Calculated properties

Compound, Space group, Case, Theory, Result
orthorhombic BiSb2Au3F18, Immm, -, DFT (PBEsol), density 4.639 g/cm³; mean distance to the nearest neighbour 1.985 Å; lattice constant a 6.017 Å; lattice constant b 8.604 Å; lattice constant c 19.16 Å; mean distance from Sb to its 6 nearest neighbours 1.920 Å
ScAsTe, Pnma, "(010) surface, 9.7 Å film", MACE-MPA-0 (machine-learned potential), surface energy 0.73 J/m2